Computed values

Formula  Space group  System  Theory  Remark  Result
Ba₂Ca₄SeS₅  #12  -  evGW@r2SCAN  -  computed energy band gap 4.3 eV
ordered ZnS₀.₂₅Se₀.₇₅  #156  (0001) plane strained biaxially by -1%  PBEsol  without LO-TO splitting  ω_max(Γ) 317 cm-1
Ag₃BiS₄  #12  in the Ag₃BiSe₄ lattice  LAK  -  average DOS within approximately ±0.2 eV of the Fermi level 0.363 states/eV per atom
CdPb2Zn2Se5  R3m  -  HSE06  -  computed lowest direct band-gap energy E_dir 1.903 eV; harmonic average of the effective mass of holes over crystal directions 0.573 m₀